Simulation summary

## In_Ti in a-Ti42C17N41, averaged over sites
PBEsol on r2SCAN geometries results
remark: not checked against measurements; a learned potential made the glass; some hops end in hardly any well; sites were chosen for an easy hop of the host's atom
activation barrier for a jump into an adjacent vacant Ti site: 0.41 eV

## Ru_Ti in a-Ti35Al15N50, averaged over sites
PBEsol on r2SCAN geometries results
remark: not checked against measurements; a learned potential made the glass; some hops don't start from their lowest state; sites were chosen for an easy hop of the host's atom
activation barrier for a jump into an adjacent vacant Ti site: 0.58 eV